{"formula": "Cr2GaC", "sg": "R-3m", "case": "(11-20) surface, 7.1 Å film", "xc": "HSE06", "total magnetic moment per atom [Bohr magnetons per atom]": 1.27}
{"formula": "monoclinic FeBi2HfO6", "sg": "#14", "case": "(010) slab, film thickness 12.0 Å", "xc": "AM05", "total magnetic moment per atom [Bohr magnetons per atom]": 0.40}
{"formula": "orthorhombic MnAl2Ge", "sg": "#63", "case": "(001) slab, film thickness 11.8 Å", "xc": "PBEsol", "total magnetic moment per atom [Bohr magnetons per atom]": 0.10}
{"formula": "Mn2Zn5", "sg": "C2/c", "case": "(100) surface, 11.7 Å film", "xc": "r²SCAN", "remark": "not the ground state", "total magnetic moment per atom [Bohr magnetons per atom]": 1.05}
{"formula": "monoclinic IrNi5", "sg": "#8", "case": "(010) slab, film thickness 3.8 Å", "xc": "r²SCAN", "remark": "doubtful: the cell isn't fully relaxed", "total magnetic moment per atom [Bohr magnetons per atom]": 0.97}
{"formula": "trigonal TaFeTe2", "sg": "#156", "xc": "rVV10", "total magnetic moment per atom [Bohr magnetons per atom]": 0.22}
{"formula": "orthorhombic europium dihydride", "sg": "#62", "case": "(010) slab, film thickness 5.4 Å", "xc": "r²SCAN", "total magnetic moment per atom [Bohr magnetons per atom]": 2.33}
{"formula": "hexagonal CsVI3", "sg": "#194", "case": "(10-10) slab, film thickness 13.8 Å", "xc": "HSE12", "remark": "not the ground state", "total magnetic moment per atom [Bohr magnetons per atom]": 0.60}
{"formula": "K2IrCl2Br4", "sg": "C2/m", "case": "(001) surface, 17.5 Å film", "xc": "TASK", "total magnetic moment per atom [Bohr magnetons per atom]": 0.11}
{"formula": "Nb2Co3Zn2", "sg": "R-3m", "xc": "PBEsol", "total magnetic moment per atom [Bohr magnetons per atom]": 0.11}
{"formula": "CoTi2S4", "sg": "C2/m", "case": "(100) surface, 11.0 Å film", "xc": "r²SCAN", "total magnetic moment per atom [Bohr magnetons per atom]": 0.40}
{"formula": "Co8Pt3", "sg": "C2/m", "xc": "r²SCAN+rVV10", "total magnetic moment per atom [Bohr magnetons per atom]": 1.50}
{"formula": "tetragonal Ti4TaCo5", "sg": "#123", "case": "(110) slab, film thickness 8.2 Å", "xc": "r²SCAN", "remark": "doubtful", "total magnetic moment per atom [Bohr magnetons per atom]": 0.25}
{"formula": "orthorhombic TlFeBr4", "sg": "#52", "case": "(001) slab, film thickness 15.2 Å", "xc": "LDA", "remark": "not the ground state", "total magnetic moment per atom [Bohr magnetons per atom]": 0.83}
{"formula": "rhombohedral BaSrMn2F12", "sg": "#166", "xc": "SOGGA11", "total magnetic moment per atom [Bohr magnetons per atom]": 0.38}
{"formula": "monoclinic Fe8Al2Si", "sg": "#12", "xc": "HSE06", "total magnetic moment per atom [Bohr magnetons per atom]": 1.86}
{"formula": "monoclinic ferrous niobate", "sg": "#12", "case": "(010) slab, film thickness 3.7 Å", "xc": "r²SCAN", "total magnetic moment per atom [Bohr magnetons per atom]": 0.44}
{"formula": "NbRu3Co2Al4", "sg": "P4mm", "case": "(110) surface, 4.2 Å film", "xc": "HSE06", "total magnetic moment per atom [Bohr magnetons per atom]": 0.24}
{"formula": "hexagonal ZrCoC", "sg": "#189", "case": "(10-10) slab, film thickness 20.6 Å", "xc": "r²SCAN+rVV10", "total magnetic moment per atom [Bohr magnetons per atom]": 0.37}
{"formula": "monoclinic Fe2BiSb3F16", "sg": "#8", "xc": "HSE06", "total magnetic moment per atom [Bohr magnetons per atom]": 0.36}
{"formula": "tetragonal Y3Fe2B2N3", "sg": "#139", "case": "(100) slab, film thickness 5.1 Å", "xc": "HSE06", "total magnetic moment per atom [Bohr magnetons per atom]": 0.42}
{"formula": "Ni3Cu", "sg": "P4/mmm", "xc": "r²SCAN+SOC", "total magnetic moment per atom [Bohr magnetons per atom]": 0.46}
{"formula": "orthorhombic Rh3Cu5", "sg": "#65", "xc": "PBEsol", "remark": "doubtful", "total magnetic moment per atom [Bohr magnetons per atom]": 0.14}
{"formula": "tetragonal MnAlSi", "sg": "#129", "case": "(001) slab, film thickness 22.8 Å", "xc": "v2-sregTM", "total magnetic moment per atom [Bohr magnetons per atom]": 0.61}
{"formula": "rhombohedral V3RuTe6", "sg": "#148", "xc": "AM05", "remark": "not the ground state", "total magnetic moment per atom [Bohr magnetons per atom]": 0.50}
{"formula": "tetragonal Ti2MoMn3", "sg": "#123", "case": "(110) slab, film thickness 8.3 Å", "xc": "PBEsol", "total magnetic moment per atom [Bohr magnetons per atom]": 0.36}
{"formula": "Fe10Si", "case": "(100) slab, thickness ≈ 10 Å, Ni substituted for the outermost Fe", "xc": "r²SCAN", "total magnetic moment per atom [Bohr magnetons per atom]": 2.20}
{"formula": "orthorhombic Zr2Co3Ni3", "sg": "#47", "xc": "PBEsol", "total magnetic moment per atom [Bohr magnetons per atom]": 0.29}
{"formula": "tetragonal Co2AgCu", "sg": "#139", "case": "(100) slab, film thickness 3.6 Å", "xc": "optB86b-vdW+SOC", "total magnetic moment per atom [Bohr magnetons per atom]": 0.93}
{"formula": "rhombohedral Co4NiCu2", "sg": "#160", "xc": "PBEsol", "total magnetic moment per atom [Bohr magnetons per atom]": 1.00}
{"formula": "Heusler GdAu2In", "case": "(110) slab, film thickness 4.9 Å", "xc": "HSE06", "total magnetic moment per atom [Bohr magnetons per atom]": 1.83}
{"formula": "cubic Cr2FeAl", "sg": "#216", "case": "(110) slab, film thickness 6.0 Å", "xc": "optB86b-vdW", "remark": "doubtful", "total magnetic moment per atom [Bohr magnetons per atom]": 0.46}